With DD-PBE0 on HSE06 geometries, we obtain for the Nb_Hf–La_Hf center in monoclinic HfO2 (charge +2, spin 1, about C1 symmetry, nucleus: O with 3 Hf at 2.13 to 2.16 Å, 1 O at 2.36 Å and 1 La at 2.37 Å, 2.36 Å from the atom with the most spin) (remark: the sign means little, as η is near 1) a quadrupolar coupling constant χ of oxygen-17 of -0.59 MHz.